First-principles data

When La4FeOS6 (Cm) is calculated with r²SCAN, the elastic constant (C46) is -2.6 GPa.